Crystal	Space group	Theory	Remark	Formation enthalpy [eV atom⁻¹]
tetragonal Ga₄Fe₄N	I4/mmm, #139	HSE06	doubtful: it includes the strain energy of another functional's geometry	0.45